Computed values

Ca3Mg2Al (space group P4/mmm) / r2SCAN / cell length a: 3.822 Å / length of lattice vector c: 12.00 Å / crystal density: 1.854 g/cm³ / mean nearest-neighbour (NN) spacing: 3.336 Å / Mg–neighbour distance averaged over the 14 closest atoms: 3.624 Å
rhombohedral InGa$_{4}$Sb$_{5}$ (space group R3m) / PET-OMAD-S (machine-learned potential) / mean atomic volume: 29.7 Å3/atom
MgCdS2 (space group P3m1), -3% uniaxial strain along [1-100] / RS-DDH / computed E$_{g}$: 3.27 eV
rhombohedral Ba$_{2}$MgCu (space group R3m) / HSE06 / formation energy from the elements: -0.01 eV atom⁻¹
trigonal CaZn$_{2}$As$_{2}$ (space group P$\bar{3}$m1) / PBEsol (remark: without LO-TO splitting) / highest Γ-point phonon frequency: 215 cm^-1
hexagonal LaAgAs (space group P$\bar{6}$m2) / vdW-DF-C09 / mean atomic volume: 23.6 Å3/atom
monoclinic wolframite-type CuWO$_{4}$ (space group P2/c), biaxial ε$_{∥}$ = +1%, (010) plane / vdW-DF-cx (remark: not the ground state; doubtful: the run may have ended in a false, metastable or unconverged electronic or spin state) / total magnetic moment per atom: 0.00 μ_B/atom
tetragonal AgAuSn (space group I4mm) / PBEsol / bulk modulus B$_{0}$: 101 GPa
monoclinic K$_{2}$Tl$_{3}$InCl$_{6}$ (space group C2) / r2SCAN (remark: without LO-TO splitting) / highest Γ-point phonon frequency: 150 cm^-1
monoclinic CdAl$_{4}$O$_{7}$ (space group C2/c) / r2SCAN / static ε$_{r}$: 9.5
trigonal MgCd$_{3}$S$_{4}$ (space group P3m1) / evGW0@r2SCAN / computed E$_{g}$: 2.77 eV
monoclinic Cd$_{2}$SiO$_{4}$ (space group C2/m) / HSE06 / computed minimum direct band gap: 2.442 eV